Formula & Symmetry & System & Functional & Remark & Result \\
\hline
ZnBe$_{2}$Te$_{3}$ & Cc, #9 & - & r2SCAN & - & shear elastic modulus 36 GPa; Young's modulus E 88 GPa \\
Ca$_{3}$Se$_{2}$S & Cc, #9 & - & Boltzmann equation in r²SCAN+rVV10 & - & κ$_{L}$,max/κ$_{L}$,min at room temperature (r2SCAN, BTE) 1.16; smallest eigenvalue of the κ$_{L}$ tensor at room temperature (r2SCAN-BTE) 2.69 W/m·K; average phonon broadening relative to mode frequency at room temperature from the BTE with the r2SCAN functional 1.74 %; isotropically averaged lattice contribution to the thermal conductivity at room temperature (vdW-corrected r2SCAN) 2.94 W/m·K \\
CaGeO$_{3}$ & C2/c, #15 & - & r2SCAN & - & magnetic moment per atom 0.00 μB per atom \\
MgCrVO4 & Imma & - & derived from Berry phases for the Born charges (r²SCAN+U) & - & largest principal component of the Born dynamical charge on vanadium 4.57 e \\
TlBH$_{4}$ & F-43m, #216 & - & r²SCAN0 & - & magnetic moment per atom 0.00 μB per atom \\
ScTiSn & P4/nmm, #129 & - & r2SCAN & - & shear elastic modulus 42 GPa; Young's modulus E 108 GPa \\
MnFeGa & Pnma, #62 & - & r2SCAN & - & highest magnetic moment on any atom 3.38 μB; spontaneous magnetization 1.69 T; modulus of the electron spin polarization P(E$_{F}$) 27 %; energy advantage of parallel spin alignment over the best alternative arrangement 96 meV per magnetic atom \\
CuBe2GaTe4 & I-42m & - & Boltzmann equation in r²SCAN+rVV10 & - & proportion of κ$_{L}$ due to wave-like phonon tunnelling at room temperature (Boltzmann equation, r2SCAN) 0.32 %; lattice thermal conductivity anisotropy κ$_{max}$/κ$_{min}$ at room temperature (dispersion-corrected r2SCAN) 1.19; κ$_{lat}$ along the lowest-conductivity axis (T = 300 K, r2SCAN+rVV10) 18.94 W/m·K; mean relative phonon linewidth at room temperature (dispersion-corrected r2SCAN) 0.6 %; Tr(κ$_{L}$)/3 at room temperature from DFT (r2SCAN) and the Boltzmann transport equation 21.37 W/m·K \\
Nd$_{2}$EuS$_{4}$ & I-42d, #122 & - & r²SCAN with independent particles and HSE06's gap, where absorption reaches 1 per μm & - & absorption onset (α = 1 μm⁻¹) 1.67 eV \\
HfZrO & Pmn21 & (102) surface & r2SCAN & - & surface energy 2.04 J m⁻² \\
HoGeSi & Cmcm, #63 & - & r²SCAN, from the optical spectrum & - & Drude plasma frequency 5.42 eV \\
Ca$_{2}$Pd$_{4}$In$_{3}$ & Cmce, #64 & - & r2SCAN & - & shear elastic modulus 23 GPa; Young's modulus E 64 GPa \\
Cs2AgYBr6 & I4/m & - & HSE06 & - & average volume per atom 36.4 Å³ per atom \\
AgZnGaTe$_{3}$ & Cm, #8 & - & r2SCAN & - & computed smallest direct band-gap energy E$_{g}$,dir 0.47 eV \\
Mg2Ge3O8 & P63mc & - & r2SCAN & - & mass per unit volume 4.91 g/cm³; energy relative to competing phases 55 meV per atom; E$_{coh}$ 5.08 eV/atom \\
Sr2GaGeP & P21/m & (100) surface & r2SCAN & - & surface energy 0.39 J m⁻² \\
Pd$_{13}$Se$_{2}$ & P-1, #2 & - & r2SCAN & - & imaginary part of the interband dielectric function averaged over 800–2500 nm 58.7; ⟨σ$_{abs}$⟩/V over the 700–1350 nm band for a small sphere in H₂O 3.9 μm² per μm³; ⟨σ$_{abs}$⟩/V over the 400–700 nm band for a small sphere in H₂O 17.2 μm² per μm³ \\
InGeCl3 & R3c & - & r2SCAN & - & shear elastic modulus 2 GPa; Young's modulus E 5 GPa \\
SrPt2As2 & P21/c & element: Sr & a learned potential, harmonic, on a structure that the potential relaxed and DFT didn't & - & MLIP-predicted lowest ω$_{opt}$(Γ) (< 0 if imaginary) 48 cm-1; ω$_{max}$(Γ) (MLIP, no LO-TO splitting) 237 cm-1; lowest vibrational wavenumber among modes that double the unit cell (machine-learned force field, negative when imaginary) 32 cm-1; imaginary soft-mode frequency from an ML potential (most negative value, 0 if none) 0 cm-1; highest phonon wavenumber calculated with a machine-learning force field 244 cm-1; ⟨ω$_{ph}$⟩ (ML potential) 131 cm-1 \\
ScZr$_{2}$N$_{3}$ & Immm, #71 & - & r²SCAN, with independent particles & - & imaginary part of the film's refractive index at 248 nm 1.10; thin-film refractive index (n) at λ = 248 nm 2.69 \\
Ca$_{2}$YSe$_{3}$ & P-3m1, #164 & - & PBEsol & - & compression modulus 62 GPa \\
ZrNb$_{2}$C$_{2}$ & Immm, #71 & - & r2SCAN & - & 300 K resistivity of 8-nm-wide square nanowires from r2SCAN, corrected for spin-orbit interaction where applicable 21.1 μΩ·cm; electron transport relaxation time τ$_{tr}$ at room temperature (Drude model, r2SCAN, incl. any SOC correction) 16.5 fs; ρ$_{ph}$(77 K) from Ziman's resistivity formula 1.69 μΩ·cm; r2SCAN plasma energy including any spin-orbit correction 4.10 eV; relative increase in electron-phonon resistivity with temperature at room temperature in r²SCAN (spin-orbit correction included, if any) 0.443 % per K; ρ$_{max}$/ρ$_{min}$ over directions (r2SCAN, SOC-corrected where applicable) 3.60 \\
α-Li$_{3}$BO$_{3}$ & - & - & DD-RSH-CAM & - & computed DD-RSH-CAM E$_{g}$(min. direct) − E$_{g}$(fundamental) 0.00 eV \\
NbWSe$_{4}$ & P-6m2, #187 & - & r2SCAN & - & polarization-dependent reflectance difference (633 nm) 7 points \\
GaTa$_{4}$Te$_{4}$Se$_{4}$ & F-43m, #216 & - & r²SCAN+rVV10 & - & plasma frequency for light polarized along a 0.63 eV; b-axis plasma energy ħω_p 0.63 eV; plasma frequency along the c axis 0.63 eV; largest plasma energy ħω_p along any direction 0.63 eV \\
CaB2C2 & I4/mcm & (001) surface & r²SCAN+rVV10 & may be polar & surface energy 2.05 J m⁻² \\
W3MoSe8 & P-6m2 & (10-16) surface & r²SCAN+rVV10 & may be polar & surface energy 1.20 J m⁻² \\
YSb$_{5}$O$_{14}$ & Pnma, #62 & - & HSE06 & - & computed smallest direct band-gap energy E$_{g}$,dir 1.93 eV \\
PdGeTe$_{4}$ & P2/m, #10 & - & r²SCAN+rVV10 & - & compression modulus 65 GPa \\
Mg$_{5}$Se$_{4}$S & Cmc2$_{1}$, #36 & temperature: 300, mass of: Mg, mass: 70.0 & Boltzmann equation in r²SCAN, with Mg's mass set to 70 & - & wave-like tunneling fraction of the lattice thermal conductivity at room temperature from the Boltzmann transport equation in r2SCAN with the mass of one element altered 2.77 %; Γ$_{4ph}$/Γ$_{total}$ of heat-carrying phonons at room temperature (r2SCAN, BTE, mass of one element changed) 13.1 %; κ-weighted median phonon MFP at room temperature with mass substitution on one element (Boltzmann transport, r2SCAN meta-GGA) 114.3 nm; lattice thermal conductivity along the a axis at room temperature from the Boltzmann transport equation in r2SCAN with the atomic mass of one element changed 8.09 W/m·K; phonon thermal conductivity along the b axis at room temperature from r²SCAN Boltzmann transport calculations with the mass of one atomic species modified 9.50 W/m·K; phonon thermal conductivity in the c direction at room temperature from the BTE with r2SCAN force constants and one element assigned a different mass 10.47 W/m·K \\
BaAlO(BO$_{3}$) & C2/c, #15 & spin-unpolarized & r2SCAN & - & computed electronic band gap 5.34 eV \\
HgSnS$_{3}$ & Cmc2$_{1}$, #36 & - & HSE06+D3 & - & E$_{form}$ -0.34 eV/atom \\